Calculated properties

BLYP gives γ-MnS (under an applied pressure of 1 GPa) (remark: not the ground state; doubtful: so small a gap may close between the k-points) a calculated band gap of 0.05 eV.
PBEsol+DMFT predicts that Co2VSi2 (space group I4/mmm) has a calculated band gap of 0.00 eV.
HSE06 predicts that W2MoVTe8 (space group P3m1, trigonal) (remark: doubtful) has a calculated band gap of 0.48 eV.
rVV10 predicts that Ti4VN4 (space group I4/m) has a calculated band gap of 0.00 eV.